{"compound": "trigonal Li₃NiCu₅Ge₃", "space_group": "P3m1, No. 156", "system": "element: Li", "method": "r²SCAN", "E_b of the most loosely bound Li atom [eV]": 0.39, "voltage to remove the most loosely bound lithium atom [V]": 0.39, "effective volume of the most weakly bound Li atom [Å^3]": -3.6, "change in net cell magnetisation due to a single neutral Li vacancy [μ_B]": 0.00}
{"compound": "orthorhombic Li₄ZrO₄ (lithium orthozirconate)", "space_group": "Cmcm, No. 63", "system": "element: Li", "method": "r²SCAN", "E_b of the most loosely bound Li atom [eV]": 4.65, "voltage to remove the most loosely bound lithium atom [V]": 4.65, "effective volume of the most weakly bound Li atom [Å^3]": -2.0, "change in net cell magnetisation due to a single neutral Li vacancy [μ_B]": 1}